{"formula": "InGaZnO₄ in the amorphous phase", "case": "O atom (neighbours Zn at 1.99 Å (which has 4 O), In at 2.01 Å (5 O), In at 2.18 Å (6 O); 3.32 Å from the defect) at an O vacancy (charge 0; the missing O was bonded to 1 In and 3 Zn; nearest metals Zn at 1.6 Å, In at 1.7 Å, Zn at 1.8 Å, Zn at 2.8 Å and Zn at 3.3 Å)", "xc": "LAK ΔSCF on r2SCAN geometries", "remark": "not checked against measurements; a learned potential made the glass; includes a lasting rearrangement of the glass", "O 1s BE shift vs. mean O BE of the defect-free film [eV]": -0.56}